{"formula": "α-cristobalite SiO2(101) with 4.9 single silanols per nm²", "case": "band of the Hf-O stretch of O bonded to Hf and Mg (one mode per cell) at the reacting site after the step Mg-O-H* + Hf(NMe2)4 → Mg-O-Hf(NMe2)3* + HNMe2 (earlier: MgCp2 binds at O-H and loses Cp as CpH, then H2O replaces the grafted group's Cp with OH, releasing CpH), 1.6 nm² cell", "xc": "PBEsol", "remark": "not checked against measurements; the product may have lower forms; rough, from few k-points", "infrared intensity (per cell, summed over both in-plane directions) [km/mol]": 230}